DFT results

one Cr atom on free-standing graphene with a single C vacancy under 2% biaxial tensile strain / r2SCAN+rVV10 (remark: this method missed its lab check) / energy at the most stable site relative to an adatom on the pristine sheet -5.96 eV / energy relative to an adatom on the pristine sheet at the transition state for passing through -3.33 eV
free-standing graphene sheet with one S atom on it and a V_6 pore (one missing hexagon) whose 6 edge atoms are replaced by O / rev-vdW-DF2 on r2SCAN+rVV10 geometries (remark: r2SCAN+rVV10 missed the one such barrier measured; partly strain, at r2SCAN+rVV10's lattice constant) / transition-state energy for passing through, relative to an adatom on the pristine sheet 0.83 eV
one In atom on free-standing monolayer 1H-MoS2 with one S vacancy in the upper face, at 4% biaxial tension / r2SCAN+rVV10 (remark: this method missed its lab check) / energy at the most stable site relative to an adatom on the pristine sheet -0.93 eV / energy relative to an adatom on the pristine sheet at the transition state for passing through 3.63 eV
one Ca atom on free-standing monolayer 1H-MoSe2 with one Se vacancy in the upper face / rev-vdW-DF2 on r2SCAN+rVV10 geometries (remark: the same calculation in r2SCAN+rVV10 missed its lab check) / energy at the most stable site relative to an adatom on the pristine sheet -2.34 eV / energy relative to an adatom on the pristine sheet at the transition state for passing through 3.06 eV
one Br atom on free-standing graphene with a six-atom hole (one ring) whose 6 rim atoms are replaced by N / rev-vdW-DF2 on r2SCAN+rVV10 geometries (remark: barely checked against measurements) / energy relative to an adatom on the pristine sheet, at its deepest site 0.25 eV
free-standing graphene sheet with one Si atom on it and a V_6 pore (one missing hexagon) whose 6 edge atoms are replaced by N / rev-vdW-DF2 on r2SCAN+rVV10 geometries (remark: barely checked against measurements) / energy relative to an adatom on the pristine sheet, at its deepest site -4.52 eV
single C atom on a freestanding h-BN monolayer with one B vacancy / rev-vdW-DF2 on r2SCAN+rVV10 geometries (remark: barely checked against measurements) / energy relative to an adatom on the pristine sheet, at its deepest site -12.44 eV
single Pd atom on free-standing ML 1H-MoSe₂ with a pair of nearest-neighbour vacant Se columns / rev-vdW-DF2 on r2SCAN+rVV10 geometries (remark: the same calculation in r2SCAN+rVV10 missed its lab check) / energy at the most stable site relative to an adatom on the pristine sheet -1.87 eV
single W atom on suspended single-layer 1T-HfS₂ with one V_S in the top face / r2SCAN+rVV10 (remark: this method missed its lab check) / energy at the most stable site relative to an adatom on the pristine sheet -0.52 eV
single In atom on unsupported 1H-phase WSe₂ monolayer with one substitutional O at an upper-face Se site / RPBE on r2SCAN+rVV10 geometries (remark: the same calculation in r2SCAN+rVV10 missed its lab check) / energy at the most stable site relative to an adatom on the pristine sheet 0.03 eV